{"formula": "beta-Sn", "sg": "I4_1/amd", "case": "strained +2.25% in shear between [110] and [001]", "xc": "mTASK", "N(E) within ~0.2 eV of EF [states/eV per atom]": 0.401, "mean magnitude of the group velocity on the Fermi surface [10⁵ m/s]": 14.56}
{"formula": "TaSi2", "sg": "C2/m", "case": "[001] axis strained uniaxially by -1%", "xc": "OFR2", "N(E) within ~0.2 eV of EF [states/eV per atom]": 0.559}
{"formula": "TiPdSi", "sg": "P4/nmm", "xc": "DFT-HSE06", "N(E) within ~0.2 eV of EF [states/eV per atom]": 0.534}
{"formula": "VFe2Ni5", "sg": "I4/mmm", "xc": "DFT-PBEsol", "remark": "doubtful", "N(E) within ~0.2 eV of EF [states/eV per atom]": 0.867, "degree of spin polarisation around EF [%]": -61.12, "G_Hill [GPa]": 106.1, "Young's modulus E in the Hill approximation [GPa]": 274.1, "C11 [GPa]": 396.3, "C12 [GPa]": 79.23}